We ran r2SCAN on HSE06 geometries on a substitutional W impurity at the Hf site neighboring a missing O atom in monoclinic HfO$_{2}$ (space group #14) (charge -2, spin 1, on the O site with 3 Hf at a mean 2.08 Å, about C1 symmetry, nucleus: Hf with 7 O at 2.04 to 2.25 Å, 3.83 Å from the atom with the most spin) (remark: hardly checked against measurements for such a metal; the ground state is unsure; the isotropic part lacks core polarization) and found that its isotropic component of the ¹⁷⁷Hf hyperfine tensor is 6.20 MHz and its ¹⁷⁷Hf anisotropic hyperfine parameter b (A∥ = a + 2b) is -0.24 MHz.